Simulation summary

crystal  system  method  remark  ¹⁷O NMR quadrupolar coupling parameter C_Q [MHz]
amorphous InGaZnO4 with a low mass density of 5.53 g cm⁻³  O atom (bonded to 1 In, 1 Ga and 1 Zn; 1.94 Å from the defect) at interstitial H (charge -1; as a hydroxyl; nearest metals Ga at 2.4 Å, In at 2.8 Å, In at 2.8 Å, Ga at 2.9 Å and Zn at 2.9 Å)  LAK on r²SCAN geometries  such values missed their lab check; a learned potential made the glass; it may ionize in a larger cell; metals trap two of the electrons, and in HSE06 such forms are almost never as stable as charge +1; includes a lasting rearrangement of the glass  4.42